ωB97M-V/SMD//B3LYP-D4 run on second transition state in the aqueous cleavage of the Ge-H bond of Ge(SiH3)3-H (a cluster model of SiGe) by F⁻, 3 further explicit waters, etchant at 1 mol/L, direct path with no adduct; at this point: H transfer finished: IAO partial charge of the central Ge = 0.37 e, leaving-hydrogen IAO charge = -0.49 e
DFT (r2SCAN) run on amorphous SiBCN with 8% H and one added Mg atom, charge state 0, averaged over the lowest-energy site in each cell (remark: this method missed its lab check; the glass is a bond-switching model; the guest binds to a flaw of the glass in some cells) finished: distance from Mg to its nearest neighbor = 2.05 Å
CCSD(T)//ωB97X-D3(BJ) run on gas-phase dissociative electron attachment e⁻ + Si(iPr)F3 → SiF3 + iPr⁻ (remark: not checked against measurements) finished: minimum energy thermochemically required for the reaction at 0 K = 4.27 eV
hybrid DFT (HSE06) run on Si, C–F defect pair (Cᵢ–Fᵢ), charge 0, spin 1/2, about Cs symmetry, nucleus: Si with 1 C at 1.85 Å and 3 Si at 2.34 to 2.46 Å, 1.85 Å from the atom with the most spin (remark: sensitive to the k-mesh; the isotropic part lacks core polarization) finished: Fermi-contact hyperfine coupling a for silicon-29 = 32.6 MHz, ²⁹Si dipolar hyperfine coupling T (A∥ = a_iso + 2T) = -0.59 MHz
PBE0-D3(BJ) on r²SCAN+rVV10 geometries run on borophosphosilicate glass with three B and two P to 14 Si (modelled as Si28B6P4O75), one N2 molecule, at one cell's bottleneck, in a ring of 5 Si, 1 B, 1 P and 7 O atoms, centred 2.26 Å from the nearest atom of the undisturbed glass, closest contact N to B 2.54 Å (remark: not checked against measurements; the glass is a bond-switching model) finished: overall permeation barrier along the optimal minimum-energy path (MEP) through the glass, referenced to the isolated gas species = 0.80 eV, diffusion activation energy ED (maximum along the most favourable pathway through the glass, measured from the most stable site) = 1.01 eV
HSE06 ΔSCF run on a-HfO₂/a-In₃GaZn₂O₈ stack, O atom (bonded to 1 Zn at 1.94 Å, 1 Hf at 2.09 Å and 1 In at 2.22 Å; 1.5 Å into the amorphous In3GaZn2O8 from the interface) in a stack (remark: atoms' shifts narrowly missed their lab check; one small model of the interface) finished: EB − ⟨EB⟩ for O 1s (average taken inside the amorphous In₃GaZn₂O₈) = -0.57 eV
r²SCAN on PBEsol geometries run on TiN [Fm-3m], randomly placed Al atoms on Ti sites, 12.0 per 100 lattice sites, or 24% of the Ti sites finished: density of states at the Fermi level = 0.31 states/(eV atom)
transition-state theory on r²SCAN-D4//ωB97M-V with Lindemann falloff run on gas-phase reaction AlH2I → AlH + HI (remark: the same calculation in ωB97M-V missed its lab check on main-group rates; the saddle lies below the separated products) finished: log10 k (s⁻¹) at 300 °C in 100 Pa N₂ = -13.9
r²SCAN+rVV10 run on InMe3 adsorbed on α-quartz SiO2(0001) with 9.7 geminal silanols per nm², not dissociated, surface concentration 0.70E14 cm-2 finished: surface deformation energy = 0.25 eV, adsorbate strain energy (distortion/interaction analysis) = 0.07 eV, interaction energy of the deformed adsorbate and surface = -1.11 eV, non-local van der Waals contribution to the adsorption energy = -0.35 eV
a collision-limit estimate on ωB97M-V//PBE0-D3(BJ) run on gas-phase reaction Sc(iPr-amd)3 → Sc(iPr-amd)2 + iPr-amd, iPr-amd: N,N'-diisopropylacetamidinato (remark: not checked against measurements) finished: upper limit of log10 k∞ (k∞ in s⁻¹) at 200 °C = -30.5, upper limit of log10 k∞ (k∞ in s⁻¹) at 300 °C = -21.3, upper limit of log10 k∞ (k∞ in s⁻¹) at 400 °C = -14.8
B2GP-PLYP-D3(BJ)//ωB97X-D3(BJ) run on the gas-phase ion-pair formation e⁻ + InF2Cl → InF2⁺ + Cl⁻ + e⁻ (remark: not checked against measurements) finished: minimum energy thermochemically required for the reaction at 0 K = 9.08 eV
HSE06 ΔSCF on r²SCAN+rVV10 geometries run on bare hexagonal La2O3(0001), Hf atom (in Cl3Hf; bonded to 3 Cl, and to 2 O of the surface) of the adsorbed product of the step HfCl4 → HfCl3* + Cl*, coverage 0.83 per nm² (remark: not checked against measurements; the product may have lower forms; a little less sure, as it converged slowly; less sure for a transition metal in a compound) finished: Hf 4f7/2 chemical shift referenced to the hafnium atom bonded to 4 Cl in the free HfCl₄ molecule = -3.42 eV
transition-state theory on r²SCAN+rVV10 run on amorphous Al₂O₃ with 7.2 OH/nm², reaction O-H* + MoO2Cl2 → O-MoO2Cl* + HCl at a full inhibitor layer of CF3C2H4SH (bound by CF3C2H4SH + OH* → C3H4SF3* + H2O; 2.7 per nm²), less one molecule per cell,, 1.11 nm² surface unit cell, gas-phase pressure of 10 Pa (remark: not checked against measurements; from a constrained structure, not a true saddle; one patch of a glass that a learned potential made; the slab has a lower form; with estimated vibrations) finished: lg(r_net / s⁻¹) per site, competing pathways excluded, T = 250 °C = 0.5, lg(r_net / s⁻¹) per site, competing pathways excluded, T = 400 °C = 0.4, lg(r_net / s⁻¹) per site, competing pathways excluded, T = 550 °C = 0.3
BEEF-vdW on rescaled rev-vdW-DF2 geometries run on one F solute atom at a top-plane substitutional site of the Ir(211) stepped surface, relaxed F position: off-site (remark: the same calculation in rev-vdW-DF2 missed its lab check on pure metals; metastable, as the impurity lies lower away from the site) finished: substitution energy of F for Ir (F referenced to gas-phase HF minus ½ H₂, Ir to solid Ir) = 0.27 eV, energy of segregation from the corresponding site 4.6 Å deep to this site (negative if favorable) = -4.08 eV
ωB97M-V//PBE0-D3(BJ) run on gas-phase reaction TiI4 + H2 → TiHI3 + HI (remark: not checked against measurements) finished: ΔH_rxn at 298 K = 144.7 kJ/mol, reaction free energy at 298 K and 1 bar = 129 kJ/mol, reaction free energy at 500 K and 1 bar = 118 kJ/mol, reaction free energy at 700 K and 1 bar = 106 kJ/mol
r²SCAN with HSE06 band edges + a hydrogenic model with r²SCAN's band mass run on rhombohedral ZnInGaO₄ [#160], H replacing O, site 3a, local environment Ga: 1, Zn: 3, mean bond length at the site 1.98 Å (remark: the host's gap may be too narrow; this method missed its lab check) finished: transition level ε(+/0) measured from the VBM = 3.00 eV, transition level ε(+/0) measured down from the CBM = 0.03 eV
rev-vdW-DF2//r²SCAN+rVV10 run on bare ruthenium(0001), reaction [C2H5O]* + Ru(chd)(CO)3 → [C2H5O]Ru(chd)(CO)2* + CO (Ru(chd)(CO)3 = tricarbonyl(1,3-cyclohexadiene)ruthenium) at a full inhibitor layer of ethanol (bound by EtOH → C2H5O* + ½ H2; 5.7 per nm²), less one molecule per cell,, cell footprint 1.57 nm² (remark: not checked against measurements; from a constrained structure, not a true saddle; the top may be a constrained point on the way into the layer) finished: apparent barrier (transition state vs. separated reactants) = 0.57 eV
TASK run on V_O + 2 H near the a-HfO₂/a-InGaZn₄O₇ interface, at a depth of 6.7 Å in amorphous InGaZn₄O₇ from interface 1 (remark: one site in one model; the glass itself may hold the carrier; the passivant doesn't stay bonded at the defect; includes a wider rearrangement of the stack; the same calculation in HSE06 missed its lab check) finished: defect level (+4/+2) above EV of a-InGaZn₄O₇ = 1.77 eV
harmonic transition-state theory on r²SCAN+rVV10//rev-vdW-DF2 run on CCO* dissociation to C2* + O* at the (111) surface of molybdenum (remark: the same calculation in rev-vdW-DF2 missed its lab check on barriers) finished: log₁₀ of the forward rate constant kf (s⁻¹) at 200 °C = 6.6, log₁₀ of the forward rate constant kf (s⁻¹) at 300 °C = 7.8, log₁₀ of the forward rate constant kf (s⁻¹) at 400 °C = 8.6, log10(k_rev/s⁻¹) at 300 °C, per site at unit coverages = -3.0
r²SCAN+rVV10 run on one palladium atom on free-standing monolayer 1H-MoSe₂ with oxygen in place of one selenium of the upper face, transition state for permeation through the layer finished: height above the mid-plane of the sheet = 1.14 Å, Bader effective charge of Pd, positive for electron loss = 0.02 e, m_Hirshfeld(Pd) = 0.02 Bohr magnetons, net spin moment = 0 Bohr magnetons, shortest Pd–Se distance d_min = 2.34 Å, shortest Pd–Mo distance d_min = 2.38 Å
r²SCAN+rVV10 run on otherwise hydrogen-covered germanium (001)-(2×1) surface, reaction PH2C(CH3)3(g) → PHC(CH3)3* + H* (dissociative adsorption) at the two atoms of one dimer (bare Ge and bare Ge), cell cross-section 2.56 nm² parallel to the surface (remark: this method missed its lab check on barriers) finished: Ea (relative to the adsorbed state) = 0.81 eV, apparent activation energy (TS relative to the separated reactants) = -0.69 eV, backward reaction barrier = 1.23 eV
DFT (PBEsol) run on Ge-doped wurtzite AlN with Ge on 18.8% of cation sites and charge-compensating vacancies on 6.25% of cation sites, zero external stress, single Al₃₆Ge₉N₄₈ SQS cell, lowest-lying free (unconstrained) switching path found, 48-f.u. cell (remark: not checked against measurements) finished: polarisation switching barrier = 68.8 meV per formula unit
ωB97M(2)//PBE0-D3(BJ) run on gas-phase reaction MoCp(CO)2(NO) → MoCp(CO)2 + NO (remark: not checked against measurements; a ground state's spin is unsure) finished: bond dissociation enthalpy, ΔH_298 = 359.4 kJ/mol
scalar-relativistic PBE0 run on an isolated pair of neutral Ga and Zr atoms, lowest electronic state found, relative to the separate atoms (remark: not checked against measurements) finished: potential energy of interaction with the atoms 0.7 Å apart = 589.9 eV, potential energy of interaction with the atoms 0.8 Å apart = 348.1 eV, potential energy of interaction with the atoms 0.9 Å apart = 217.0 eV, potential energy of interaction with the atoms 1 Å apart = 139.9 eV, potential energy of interaction with the atoms 1.1 Å apart = 91.43 eV, potential energy of interaction with the atoms 1.2 Å apart = 59.93 eV